{"formula": "O impurity in Al48N48", "xc": "HSE (32% exact exchange)", "energy relative to the unstrained binaries [meV per cation]": 0}
{"formula": "Se impurity in Al44Ga4N48", "xc": "HSE (32% exact exchange)", "energy relative to the unstrained binaries [meV per cation]": 3}